First-principles data

Task: estimate the r2SCAN result for a Ru interstitial in B3 AlP.
Answer: Bader charge on Ru for defect charge state q = +2 -0.23 e, Bader charge on Ru for defect charge state q = +1 -0.41 e, Bader charge on Ru for defect charge state q = 0 -0.58 e and Bader charge on Ru for defect charge state q = -2 -1.01 e

Q: What does r2SCAN give for a Ru interstitial in wurtzite ZnO (remark: this charge state isn't settled)?
A: The Bader charge on Ru for defect charge state q = +4 is 1.70 e, the Bader charge on Ru for defect charge state q = +3 is 1.33 e, the Bader charge on Ru for defect charge state q = +2 is 0.95 e, the Bader charge on Ru for defect charge state q = +1 is 0.67 e and the Bader charge on Ru for defect charge state q = 0 is 0.32 e.

Task: estimate the r2SCAN result for Ru on Ga's site in zinc-blende GaAs [F-43m] (remark: this charge state isn't settled).
Answer: Bader charge on Ru for defect charge state q = -1 0.01 e

Task: estimate the r2SCAN result for a Ru atom occupying an Al lattice site in zincblende AlAs (remark: this charge state isn't settled).
Answer: Bader charge on Ru for defect charge state q = -1 0.12 e